Computed values

1. thermal ALD of RuAl on Al-terminated RuAl(100) from Ru(chd)(CO)3, then Al(CH3)3, then H2, doses: 10 Pa for 2 s then 100 Pa for 10 s then 100 Pa for 10 s, with 5 s purges, chd: 1,3-cyclohexadiene: a mean-field microkinetic model on r2SCAN+rVV10//rev-vdW-DF2 (worse than guessing on published processes) (remark: this model missed its lab check; growth from the precursor alone may be false; the model has no sink for the precursor's carbon, so any that stays limits growth; the cycles deposit an excess of the co-reactant's metal, with solid Al2O3 favoured; the co-reactant alone keeps depositing its own metal) net Ru growth per cycle (400 °C) 0.0089 atoms/nm²